Formula & Symmetry & Method & Formation energy [eV per atom] \\
\hline
Hg$_2$AlSBr$_2$ & C2/m & r2SCAN+rVV10 & -0.77 \\